Compound & Symmetry & Case & Functional & Remark & Result \\
\hline
VPtNi & C2/c, #15 & (001) biaxial strain, ε$_∥$ = +2.4%, ε$_⊥$ = 0 & GGA-PBE & - & density of states within about 0.2 eV of the Fermi level 0.807 states/eV per atom \\
Si$_2$P$_2$O & Cmc2$_1$, #36 & (001) biaxial strain, ε$_∥$ = +2%, ε$_⊥$ = 0 & HSE & - & calculated smallest direct gap 2.708 eV \\
BaSrZr2S6 & P-6m2 & at 2 GPa & GGA-PBE & - & change in volume -4.227 % \\
In$_4$N$_2$PAs & Pm, #6 & - & PBEsol+D3(BJ) & - & density of states within about 0.2 eV of the Fermi level 0.159 states/eV per atom \\
ordered Cd$_{0.5}$Zn$_{0.5}$Al$_2$O$_4$ & F$\bar{4}$3m, #216 & - & HSE06@PBE & - & calculated band gap 4.75 eV \\
HfTaTiN$_3$ & Imm2, #44 & - & GGA-PBE & - & formation energy -1.46 eV/atom \\
β-NaS & P6$_3$/mmc, #194 & under an applied pressure of 6 GPa & PBE+D3(BJ) & - & calculated smallest direct gap 1.363 eV \\
Ti$_2$N$_2$O & Cmc2$_1$, #36 & -0.75% (010) biaxial strain & GLLB-SC & doubtful & hole mass (harmonic mean over directions) 2.832 m_e \\